First-principles data

CaSbS2F (space group P4/nmm, tetragonal) by optB86b-vdW => volume per atom 20 A^3/atom
defect chalcopyrite cadmium indium telluride by HSE06+D3 => net spin moment 0.0 μB per atom
In3Pt12Mn (space group Im-3m, cubic) by r2SCAN => net spin moment 0.3 μB per atom
Ga2Ba6O (space group P2_1/c, monoclinic), element: H by HSE06 => mean hydrogen binding energy at interstitial sites 1.04 eV, volume expansion upon H insertion -5.4 %, calculated E_g after H filling 0.00 eV
cryolite-type sodium hexafluoroindate by r2SCAN, harmonic => max. phonon frequency at q = 0 (r2SCAN, without NAC) 499 cm^-1, largest imaginary phonon frequency (r2SCAN, given as negative, 0 if none) -42 cm^-1, r2SCAN wavenumber of the lowest Γ-point optical phonon (negative when imaginary) -15 cm^-1, ω_max (r2SCAN) 530 cm^-1, lowest cell-doubling phonon frequency (r2SCAN, negative if imaginary) -42 cm^-1
Ca6SiO8 (space group Fm-3m, cubic) by HSE06 => calculated band gap E_g 4.3 eV
Al2GaN3 (space group Cm, monoclinic) by Boltzmann equation in r2SCAN => ratio of coherence conductivity κ_c to total lattice thermal conductivity κ_L at 300 K (BTE with the r2SCAN functional) 0.00 %, ratio of maximum to minimum directional lattice thermal conductivity at 300 K from the Boltzmann transport equation with the r2SCAN functional 1.47, κ_lat along the lowest-conductivity axis (T = 300 K, BTE, r²SCAN) 105.80 W m⁻¹ K⁻¹, mean phonon Γ/ω (r2SCAN, 300 K) 0.3 %, directionally averaged lattice contribution to the thermal conductivity at 300 K (DFT, r2SCAN) 129.2 W m⁻¹ K⁻¹
Ca2TiWO6 (space group P21/c) by r2SCAN+U+rVV10 => theoretical density 5.87 g/cc, energy above the convex hull of competing phases 39 meV per atom
Ga6AgNa(210) slab (space group P4/mmm, tetragonal) by r2SCAN => γ_surf 0.7 J/m²
CrRb2O3 (space group P2_1/m, monoclinic) by r2SCAN+U => B_0 36 GPa
NdCd4O(BO3)3 (space group Cm) by r2SCAN => volume per atom 12 A^3/atom
Ga4GeS4 (space group Pa-3) by r2SCAN+rVV10 => calculated band gap E_g 2.5 eV